DFT results

We ran r2SCAN on tetragonal Ga2SrBa2O6 [I4/mmm] and found that its main component Vzz of the EFG tensor at Ba is 0.25 ×10²¹ V/m², its ηQ(Ba) is 0.00, its size of the Ba NMR quadrupolar coupling CQ is 1.44 MHz, its highest Ba NQR frequency is 0.719 MHz, its main component Vzz of the EFG tensor at Sr is -7.02 ×10²¹ V/m² and its ηQ(Sr) is 0.00.
We ran r2SCAN on LaPd3Si [P4mm] and found that its main component Vzz of the EFG tensor at La is -1.40 ×10²¹ V/m², its ηQ(La) is 0.00, its size of the La NMR quadrupolar coupling CQ is 6.99 MHz, its highest La NQR frequency is 1.50 MHz, its main component Vzz of the EFG tensor at Si is -1.10 ×10²¹ V/m² and its ηQ(Si) is 0.00.